Computed values

Formula & Space group & Case & Method & Result \\
\hline
TaSi$_{3}$C$_{4}$ & Amm2 & V$_{Si}^{0}$ (site 1 of 2), pure-element reservoirs, 32-atom supercell & GGA-PBEsol & formation enthalpy 3.2 eV \\
Pt$_{4}$Pd$_{3}$Al intermetallic & C2/m & - & MS0 & DOS within ~0.4 eV of E$_{F}$ 0.886 states/eV per atom \\